Simulation summary

| crystal | symmetry | functional | unit-cell edge length a [Å] | c-axis lattice parameter [Å] | observed |
|---|---|---|---|---|---|
| Hg2Pt | P4/mmm | revPBE | 4.881 | 2.988 | a = 4.68, c = 2.91 Å |